Calculations on AgMgVO<sub>4</sub> (space group Pnma) with DFT-r2SCAN yield a total magnetic moment per atom of 0.00 μ_B/atom.